First-principles data

compound, case, theory, remark, stable charge state q at EF = EV (amorphous Si3N4) [e], defect charge state with the Fermi level at the conduction band edge of amorphous Si3N4 [e]
regular Si atom (as a self-trapping site) near the interface of SiO2 on Si3N4, "at a depth of 2.4 Å in amorphous Si3N4 from interface 1, 4-fold coordinated by N", HISS, one site in one model; shallow levels aren't counted, 0.00, -2